DFT results

amorphous HfO$_2$ with 6.7 OH per 100 Å² of surface, reaction FC6H4NH2* → FC6H4NH2 at a full inhibitor layer of FC6H4NH2 (bound by FC6H4NH2 + OH* → C6H5NF* + H2O; 3.3 per nm²), cell footprint 1.19 nm²; transition-state theory on ωB97M-V//r²SCAN+rVV10 (remark: r2SCAN+rVV10 missed its lab check on layers' densities and losses; one patch of a glass that a learned potential made; the saddle may be that of another motion); base-10 logarithm of the per-site net rate in s⁻¹ at 150 °C, assuming no competing reactions 2.6; base-10 logarithm of the per-site net rate in s⁻¹ at 250 °C, assuming no competing reactions 5.5; base-10 logarithm of the per-site net rate in s⁻¹ at 350 °C, assuming no competing reactions 7.5; base-10 logarithm of the per-site net rate in s⁻¹ at 450 °C, assuming no competing reactions 8.8